First-principles data

Calculations on the reaction O-SiMe2(NMe2)* + H2O → O-SiMe2(OH)* + HNMe2 (co-reactant's ligand exchange; following O-H* + SiMe2(NMe2)2 → O-SiMe2(NMe2)* + HNMe2; the grafted Si is bonded to one O of the surface) on amorphous SiO2 with 4.1 OH groups per square nanometer (1.45 nm² simulation cell) with r2SCAN+rVV10 (remark: this method missed its lab check on barriers; a higher saddle may lie on the way; one patch of a glass that a learned potential made; the saddle covers only a later part of the step; the saddle covers only part of the step) yield a reverse barrier (from the adsorbed products) of 0.87 eV.